Task: estimate the r2SCAN+D3(BJ) result for monoclinic ReV2S6 (Cm, no. 8) ([010] axis strained by +1.5%, remaining dimensions unchanged).
Answer: calculated electronic band gap 0.00 eV

Task: estimate the OFR2 result for hexagonal InPt2 (P63/mmc, no. 194).
Answer: ΔHf -0.38 eV/atom